Simulation summary

formula, case, method, remark, result
bare Cu(111), "reaction SiH3(NSi2H6) → SiH3* + NSi2H6* at a full inhibitor layer of aniline (bound by aniline → C6H6N* + ½ H2; 5.4 per nm²), less one molecule per cell,, 1.48 nm² cell", rev-vdW-DF2//r²SCAN+rVV10, "not checked against measurements; the inhibitors move aside, over an unknown barrier", "transition-state energy relative to the separated reactants 0.90 eV; activation barrier relative to the adsorbed state 1.23 eV; ETS(inhibited) − ETS(uninhibited), each at its best site 0.65 eV"
a-SiO2 slab with 4.1 surface OH per nm², "tris(tert-butoxy)(hydroxy)silane adsorbed on a full inhibitor layer of (dimethylamino)trimethylsilane (bound by SiMe3(NMe2) + H* → SiC3H9* + C2H7N; 2.8 per nm²), less one molecule per cell,, 1.45 nm² cell", r²SCAN+rVV10, not checked against measurements; one patch of a glass that a learned potential made; the slab has a lower form, "energy of molecular adsorption, with negative values meaning bound -0.93 eV"
a-Al2O3 slab with 7.2 surface OH per nm², "reaction C8H11O3Si* + H2 → C8H12O3Si + H* at a full inhibitor layer of trimethoxy(phenyl)silane (bound by SiPh(OMe)3 + H* → SiC8H11O2* + CH4O; 1.8 per nm²), 1.11 nm² cell, gas at 10 Pa", transition-state theory on rev-vdW-DF2//r²SCAN+rVV10, r2SCAN+rVV10 missed its lab check on layers' densities and losses; crowded by its periodic images; one patch of a glass that a learned potential made; other bonds change too; the slab has a lower form; with estimated vibrations, "log10 of the site-normalised net rate (s⁻¹) at 150 °C, parallel reactions not considered -24.6; log10 of the site-normalised net rate (s⁻¹) at 250 °C, parallel reactions not considered -18.1; log10 of the site-normalised net rate (s⁻¹) at 350 °C, parallel reactions not considered -13.8; log10 of the site-normalised net rate (s⁻¹) at 450 °C, parallel reactions not considered -10.8"
bare TiN(100), "reaction [C2H5S]* + Mo(CO)6 → [C2H5S]Mo(CO)5* + CO at a full inhibitor layer of ethanethiol (bound by EtSH → C2H5S* + ½ H2; 5.0 per nm²), less one molecule per cell,, 1.78 nm² cell", r²SCAN+rVV10, not checked against measurements, transition-state energy relative to the separated reactants 0.33 eV; activation barrier relative to the adsorbed state 1.05 eV
a-Si3N4 slab terminated by NH2 (4.3 nm⁻²) and NH (4.3 nm⁻²), "reaction N-H* + Ru(tmm)(CO)3 → N-Ru(CO)3(tmm·H)* (Ru(tmm)(CO)3 = tricarbonyl(trimethylenemethane)ruthenium) at a full inhibitor layer of 1,2-ethanedithiol (bound by ethanedithiol + NH2* → C2H5S2* + NH3; 3.4 per nm²), 1.16 nm² cell", optB88-vdW//r²SCAN+rVV10, "not checked against measurements; from a constrained structure, not a true saddle; its edge-sharing tetrahedra may be unusually reactive; one patch of a glass that a learned potential made; the reference layer relaxed to a lower form; the slab has a lower form; the true top may be higher", "transition-state energy relative to the separated reactants 1.56 eV; ETS(inhibited) − ETS(uninhibited), each at its best site 1.43 eV"
a-HfO2 slab with 6.7 surface OH per nm², "reaction imidazole* → imidazole at a full inhibitor layer of imidazole (bound by imidazole + OH* → C3H3N2* + H2O; 3.3 per nm²), 1.19 nm² cell", optB88-vdW//r²SCAN+rVV10, r2SCAN+rVV10 missed its lab check on layers' densities and losses; one patch of a glass that a learned potential made, reaction energy to the separated products 1.86 eV
(2×1) oxygen-covered Mo(110) surface (½ ML in threefold sites), "reaction Hf(NMe2)4 → C8H23HfN4* + H* (by C-H scission, on the surface's metal atoms; Hf(NMe2)4 = tetrakis(dimethylamido)hafnium) at a full inhibitor layer of aniline (bound by aniline → C6H6N* + ½ H2; 3.9 per nm²), 1.82 nm² cell", r²SCAN+rVV10, "not checked against measurements; the inhibitors move aside, over an unknown barrier", "transition-state energy relative to the separated reactants 0.65 eV; activation barrier relative to the adsorbed state 1.46 eV; ETS(inhibited) − ETS(uninhibited), each at its best site 3.20 eV"
bare W(110) surface, "MoO2Br2 adsorbed on a full inhibitor layer of bis(dimethylamino)dimethylsilane (bound by SiMe2(NMe2)2 → SiC4H12N* + C2H6N*; 1.3 per nm²), 1.48 nm² cell", transition-state theory on r²SCAN+rVV10, not checked against measurements; with estimated vibrations, "activation energy of non-dissociative desorption at 400 °C (Arrhenius) 1.41 eV; log10 A (s⁻¹), molecular desorption, 400 °C 19.1; log10 of the rate constant for non-dissociative desorption in s⁻¹ at 250 °C 5.5; log10 of the rate constant for non-dissociative desorption in s⁻¹ at 400 °C 8.6; log10 of the rate constant for non-dissociative desorption in s⁻¹ at 550 °C 10.5"